First-principles data

compound & case & theory & remark & energy of Co in the substitutional position above its ground-state configuration there [eV] & excess energy of the Co_Ru–V_Ru defect complex over the most favorable Co state there [eV] & ΔE of the Co interstitial or interstitialcy vs. the most stable Co configuration there [eV] \\
\hline
Co diffusion along the coincidence interface of Ru(0001) with Ti-terminated TiN(111) & matched at 16:13 surface cells, rotated by 13.9°, TiN strained by 0.3% and 0.3% & DFT-PBEsol & the same calculation in r2SCAN missed its lab check; an idealized interface & 0.00 & 1.90 & 2.74 \\
Co diffusion along the (21-31) twin boundary in hcp Ru & - & RPBE & the same calculation in r2SCAN missed its lab check & 0.00 & 1.42 & 0.84 \\